formula, symmetry, system, method, remark, result
β-Si3N4, P63/m, "B on Si's site next to Si on N's site, on the N site with 3 Si neighbours at a mean 1.73 Å, net spin 0 μB at charge +2 and 1 μB at charge +1", HISS, this method missed its lab check, transition level above valence band (+2/+1) 1.99 eV; transition level below conduction band (+2/+1) 4.63 eV
Ti at the Σ17 (410)[001] symmetric tilt grain boundary in fcc Cu, -, "replacing Cu, 3.79 solute atoms per nm²", LAK + Landauer transport, the same calculation in r2SCAN missed its lab check on pure metals' clean boundaries; may not be converged, specific resistance added to the clean boundary's 0.286 fΩ m²; specific resistance 0.419 fΩ m²; mean electron reflection probability 32.2 %; Landauer conductance per area 0.7678 ×10¹⁵ S/m²
the gas-phase reaction Ni(Me-amd)2 → Ni(Me-amd) + Me-amd, -, "Me-amd: N,N'-dimethylacetamidinate", a collision-limit estimate on CCSD(T)//PBE0-D3(BJ) with Lindemann falloff, not checked against measurements; the program warned about an electronic state, "log10 of an upper bound on the rate constant in s⁻¹ (300 °C, in 100 Pa of N2) -14.8"
Ti-substituted ZrO2 with the tetragonal P42/nmc structure and an Ti cation fraction of 12.5%, -, "polar-phase (001) in-plane lattice, ε_∥ = -2%, this phase in its lowest-energy epitaxial orientation, single quasirandom Zr28Ti4O64 supercell", r2SCAN+rVV10, this method missed its lab check, energy relative to the polar Pca21 film 14.0 meV per formula unit
SiH(CH3)3 coadsorbed with acac on Ru(0001) (acac preadsorbed at 2.5 nm⁻²), -, "1.59 nm² cell, acac: acetylacetonate", optB88-vdW//rev-vdW-DF2, the same calculation in rev-vdW-DF2 missed its lab check on clean surfaces, adsorption energy (negative if bound) -0.66 eV
non-crystalline Ta72Ti18N10, -, liquid-quenched, PBEsol, a learned potential made the glass, density of states at the Fermi level 0.85 states/(eV atom)
reaction Si2Cl6* → SiCl2SiCl3* + Cl* on Si-terminated IrSi(011) (axes b < a < c) precovered with 10.2 P per nm², -, supercell area of 1.57 nm², harmonic transition-state theory on RPBE//rev-vdW-DF2, "the surface itself rearranges; the layer rearranges into a higher form than its reference, and a lower one may exist; an adsorbed state may be short-lived; the saddle has no imaginary mode on a rigid slab; DFT didn't follow the whole path", "log10 of the backward rate constant in s⁻¹ (300 °C, per site at unit coverages) 6.5"
H_ad on the Si-terminated Mo3Si(110) slab already carrying 8.9 Cl adatoms per nm², -, supercell area of 1.35 nm², RPBE//rev-vdW-DF2, the same calculation in rev-vdW-DF2 missed its lab check on clean surfaces, formation energy (against H2(g)) -0.11 eV; change in adsorption energy from the clean surface (positive if weaker) -0.18 eV
stibnite Sb2S3, Pnma, "chlorine-on-sulfur substitution, 4c site, 3-fold coordinated by antimony, average site–Sb distance 2.75 Å", r2SCAN+rVV10, -, Bader charge of the Cl atom (defect charge +1) -0.64 e; Bader charge of the Cl atom (defect charge -1) -0.64 e
NiSi2, Fm-3m, diffusion of interstitial tantalum, r2SCAN, -, Bader charge of Ta (at the transition state) 0.99 e; magnetic moment of Ta (at the transition state) 0 μB; relaxation volume (at the transition state) 27.0 Å³; shortest Ta-Ni distance (at the transition state) 2.30 Å; shortest Ta-Si distance (at the transition state) 2.46 Å
(11-20)-oriented TaN surface, P-62m, "ε-phase structure, 15.6 Å slab, relaxed in the 1×1 cell, cut between atomic planes 1.58 Å apart, with N outermost on one side and Ta on the other, on the side cut with Ta outermost, for the N atom 0.80 Å below the outermost atom", r2SCAN, "may depend on the slab's thickness; r2SCAN probably overstates the clean faces' magnetism; the clean faces are a reconstruction, which may need heat to form", outward displacement from the bulk site 0.31 Å; lateral displacement from the bulk site 0.01 Å; Bader charge -1.75 e; shortest N-Ta distance 2.198 Å
BN, F-43m, "Si on B's site next to a vacancy of N, charge +1, spin 1/2, about Cs symmetry, nucleus: N with 3 B at 1.55 to 1.58 Å and 1 Si at 1.81 Å, 2.97 Å from the atom with the most spin, mean of 2 alike", PBEsol on HSE06 geometries, -, isotropic ¹⁴N hyperfine coupling a 10.1 MHz; axial ¹⁴N hyperfine coupling b (A∥ = a + 2b) 1.46 MHz; quadrupole coupling eQVzz/h of ¹⁴N -0.80 MHz; net spin on the atom (in its Voronoi cell) 0.026 electrons
bare Rh(111), -, "C atom (bonded to O and Co, and to Rh of the surface; one of 3 alike) of intact adsorbed Co(CO)3(NO), coverage 1.01 per nm²", RPBE ΔSCF on r2SCAN+rVV10 geometries, "its lab check passed, but had no case like this; at best metastable, as a reacted form is lower", "core-level C 1s binding energy (from the Fermi level, calibrated to one measured line) 285.68 eV"
SiO2 on Si(001) under 1.5% biaxial tensile strain, -, Si atom (bonded to 2 O at 1.63 to 1.66 Å and 2 Si at 2.37 to 2.43 Å; 3.8 Å from the defect's centre; 2.1 Å into the Si from the interface) at a Si vacancy (charge 0; 2.1 Å into the Si from the interface) in a stack, HSE06 ΔSCF, atoms' shifts narrowly missed their lab check; one small model of the interface; atoms move off their sites; the frozen core made Si's shifts 12% too large in test molecules, core-level Si 2p binding-energy shift (relative to the same atom without the defect) 0.91 eV
a-In-Ga-O (cation ratio In:Ga = 2:1), -, "O atom (bonded to 4 In at 2.15 to 2.34 Å), quenched sample no. 7, free of defects", r2SCAN with semicore states, such values missed their lab check; a learned potential made the glass, quadrupole coupling C_Q of ¹⁷O 1.57 MHz
an O vacancy with added 2 H near the interface of HfO2 on Si(001), -, "1.1 Å into the amorphous HfO2 from interface 1, the upper (001) face of Si against HfO2", TASK, one site in one model; shallow levels aren't counted, stable charge with the Fermi level at the VBM of Si 2 e; stable charge with the Fermi level at the CBM of Si 0.00 e